Calculated properties

binary-encounter-Bethe (BEB) theory on G0W0 levels//ωB97X-D3(BJ) gives gaseous Si(iPr)3 (name: triisopropylsilicon) (remark: not checked against measurements) an electron-impact ionization rate coefficient (Maxwellian electrons, kT = 2 eV) of 1.1e-15 m³/s, an electron-impact ionization rate coefficient (Maxwellian electrons, kT = 3 eV) of 7.4e-15 m³/s, an electron-impact ionization rate coefficient (Maxwellian electrons, kT = 5 eV) of 4.5e-14 m³/s and an electron-impact ionization rate coefficient (Maxwellian electrons, kT = 10 eV) of 2.3e-13 m³/s.
binary-encounter-Bethe (BEB) theory on G0W0 levels//ωB97X-D3(BJ) predicts that gaseous InMe(O2CH) (name: (formato)(methyl)indium) (remark: not checked against measurements) has an electron-impact ionization rate coefficient (Maxwellian electrons, kT = 2 eV) of 4.2e-16 m³/s, an electron-impact ionization rate coefficient (Maxwellian electrons, kT = 3 eV) of 2.8e-15 m³/s, an electron-impact ionization rate coefficient (Maxwellian electrons, kT = 5 eV) of 1.7e-14 m³/s and an electron-impact ionization rate coefficient (Maxwellian electrons, kT = 10 eV) of 8.4e-14 m³/s.
binary-encounter-Bethe (BEB) theory on G0W0 levels//ωB97X-D3(BJ) gives gaseous MgCp(NEt2) (name: (cyclopentadienyl)(diethylamido)magnesium) (remark: not checked against measurements) an electron-impact ionization rate coefficient (Maxwellian electrons, kT = 2 eV) of 1.4e-15 m³/s, an electron-impact ionization rate coefficient (Maxwellian electrons, kT = 3 eV) of 8.7e-15 m³/s, an electron-impact ionization rate coefficient (Maxwellian electrons, kT = 5 eV) of 4.8e-14 m³/s and an electron-impact ionization rate coefficient (Maxwellian electrons, kT = 10 eV) of 2.2e-13 m³/s.
binary-encounter-Bethe (BEB) theory on G0W0 levels//ωB97X-D3(BJ) predicts that gaseous BMe2(CH2SiMe3) (name: dimethyl(trimethylsilylmethyl)borane) (remark: not checked against measurements) has an electron-impact ionization rate coefficient (Maxwellian electrons, kT = 2 eV) of 4.7e-16 m³/s, an electron-impact ionization rate coefficient (Maxwellian electrons, kT = 3 eV) of 4.4e-15 m³/s, an electron-impact ionization rate coefficient (Maxwellian electrons, kT = 5 eV) of 3.2e-14 m³/s and an electron-impact ionization rate coefficient (Maxwellian electrons, kT = 10 eV) of 1.7e-13 m³/s.
binary-encounter-Bethe (BEB) theory on G0W0 levels//ωB97X-D3(BJ) gives gaseous TiH4 (name: titanium tetrahydride) (remark: not checked against measurements) an electron-impact ionization rate coefficient (Maxwellian electrons, kT = 2 eV) of 1.6e-16 m³/s, an electron-impact ionization rate coefficient (Maxwellian electrons, kT = 3 eV) of 1.5e-15 m³/s, an electron-impact ionization rate coefficient (Maxwellian electrons, kT = 5 eV) of 9.7e-15 m³/s and an electron-impact ionization rate coefficient (Maxwellian electrons, kT = 10 eV) of 4.7e-14 m³/s.
binary-encounter-Bethe (BEB) theory on Hartree-Fock orbitals with an ωB97M-V threshold predicts that gaseous MnMe(CO)4 (name: tetracarbonyl(methyl)manganese) (remark: not checked against measurements) has an electron-impact ionization rate coefficient (Maxwellian electrons, kT = 2 eV) of 3.2e-16 m³/s.
binary-encounter-Bethe (BEB) theory on G0W0 levels//ωB97X-D3(BJ) predicts that gaseous SnHMe (name: hydrido(methyl)tin) (remark: not checked against measurements) has an electron-impact ionization rate coefficient (Maxwellian electrons, kT = 2 eV) of 6.4e-16 m³/s, an electron-impact ionization rate coefficient (Maxwellian electrons, kT = 3 eV) of 3.8e-15 m³/s, an electron-impact ionization rate coefficient (Maxwellian electrons, kT = 5 eV) of 1.9e-14 m³/s and an electron-impact ionization rate coefficient (Maxwellian electrons, kT = 10 eV) of 8e-14 m³/s.
binary-encounter-Bethe (BEB) theory on G0W0 levels//ωB97X-D3(BJ) predicts that gaseous Zr(NEt2)2 (name: bis(diethylamido)zirconium) (remark: not checked against measurements; a ground state's spin is unsure; spin-contaminated) has an electron-impact ionization rate coefficient (Maxwellian electrons, kT = 2 eV) of 4.6e-15 m³/s, an electron-impact ionization rate coefficient (Maxwellian electrons, kT = 3 eV) of 1.9e-14 m³/s, an electron-impact ionization rate coefficient (Maxwellian electrons, kT = 5 eV) of 7.6e-14 m³/s and an electron-impact ionization rate coefficient (Maxwellian electrons, kT = 10 eV) of 3e-13 m³/s.
binary-encounter-Bethe (BEB) theory on Hartree-Fock orbitals with an ωB97M-V threshold gives gaseous Cu(acac)(py) (name: (acetylacetonato)(pyridine)copper) (remark: not checked against measurements; its ionization threshold is unsure) an electron-impact ionization rate coefficient (Maxwellian electrons, kT = 2 eV) of 9.7e-16 m³/s, an electron-impact ionization rate coefficient (Maxwellian electrons, kT = 3 eV) of 6e-15 m³/s, an electron-impact ionization rate coefficient (Maxwellian electrons, kT = 5 eV) of 3.4e-14 m³/s and an electron-impact ionization rate coefficient (Maxwellian electrons, kT = 10 eV) of 1.8e-13 m³/s.
binary-encounter-Bethe (BEB) theory on G0W0 levels//ωB97X-D3(BJ) gives gaseous MoH(CO)5 (name: pentacarbonylhydridomolybdenum) (remark: not checked against measurements) an electron-impact ionization rate coefficient (Maxwellian electrons, kT = 2 eV) of 8.1e-16 m³/s, an electron-impact ionization rate coefficient (Maxwellian electrons, kT = 3 eV) of 5e-15 m³/s, an electron-impact ionization rate coefficient (Maxwellian electrons, kT = 5 eV) of 2.8e-14 m³/s and an electron-impact ionization rate coefficient (Maxwellian electrons, kT = 10 eV) of 1.4e-13 m³/s.
binary-encounter-Bethe (BEB) theory on G0W0 levels//ωB97X-D3(BJ) predicts that gaseous HfCl(OMe) (name: chloro(methoxo)hafnium) (remark: not checked against measurements; the spin-orbit correction may lower a closed shell slightly too much) has an electron-impact ionization rate coefficient (Maxwellian electrons, kT = 2 eV) of 1.2e-15 m³/s, an electron-impact ionization rate coefficient (Maxwellian electrons, kT = 3 eV) of 6.4e-15 m³/s, an electron-impact ionization rate coefficient (Maxwellian electrons, kT = 5 eV) of 2.9e-14 m³/s and an electron-impact ionization rate coefficient (Maxwellian electrons, kT = 10 eV) of 1.2e-13 m³/s.
binary-encounter-Bethe (BEB) theory on G0W0 levels//ωB97X-D3(BJ) gives gaseous RhCl (name: rhodium monochloride) (remark: not checked against measurements) an electron-impact ionization rate coefficient (Maxwellian electrons, kT = 2 eV) of 5.1e-16 m³/s, an electron-impact ionization rate coefficient (Maxwellian electrons, kT = 3 eV) of 3.6e-15 m³/s, an electron-impact ionization rate coefficient (Maxwellian electrons, kT = 5 eV) of 2e-14 m³/s and an electron-impact ionization rate coefficient (Maxwellian electrons, kT = 10 eV) of 8.7e-14 m³/s.
binary-encounter-Bethe (BEB) theory on Hartree-Fock orbitals with an ωB97M-V threshold predicts that gaseous CuCl(OH) (name: chloro(hydroxo)copper) (remark: not checked against measurements) has an electron-impact ionization rate coefficient (Maxwellian electrons, kT = 2 eV) of 1.2e-16 m³/s, an electron-impact ionization rate coefficient (Maxwellian electrons, kT = 3 eV) of 1.2e-15 m³/s and an electron-impact ionization rate coefficient (Maxwellian electrons, kT = 5 eV) of 8.6e-15 m³/s.
binary-encounter-Bethe (BEB) theory on G0W0 levels//ωB97X-D3(BJ) predicts that gaseous Si(OH)(OEt)2 (name: diethoxo(hydroxo)silicon) (remark: not checked against measurements) has an electron-impact ionization rate coefficient (Maxwellian electrons, kT = 2 eV) of 4.4e-16 m³/s, an electron-impact ionization rate coefficient (Maxwellian electrons, kT = 3 eV) of 3.5e-15 m³/s, an electron-impact ionization rate coefficient (Maxwellian electrons, kT = 5 eV) of 2.3e-14 m³/s and an electron-impact ionization rate coefficient (Maxwellian electrons, kT = 10 eV) of 1.3e-13 m³/s.
binary-encounter-Bethe (BEB) theory on G0W0 levels//ωB97X-D3(BJ) predicts that gaseous ReO2Br (name: bromodioxorhenium) (remark: not checked against measurements) has an electron-impact ionization rate coefficient (Maxwellian electrons, kT = 2 eV) of 2.4e-16 m³/s, an electron-impact ionization rate coefficient (Maxwellian electrons, kT = 3 eV) of 2.1e-15 m³/s, an electron-impact ionization rate coefficient (Maxwellian electrons, kT = 5 eV) of 1.4e-14 m³/s and an electron-impact ionization rate coefficient (Maxwellian electrons, kT = 10 eV) of 7.7e-14 m³/s.
binary-encounter-Bethe (BEB) theory on G0W0 levels//ωB97X-D3(BJ) gives gaseous SiHBr2 (name: dibromosilyl radical) (remark: not checked against measurements) an electron-impact ionization rate coefficient (Maxwellian electrons, kT = 2 eV) of 4.4e-16 m³/s, an electron-impact ionization rate coefficient (Maxwellian electrons, kT = 3 eV) of 3.5e-15 m³/s, an electron-impact ionization rate coefficient (Maxwellian electrons, kT = 5 eV) of 2.1e-14 m³/s and an electron-impact ionization rate coefficient (Maxwellian electrons, kT = 10 eV) of 1e-13 m³/s.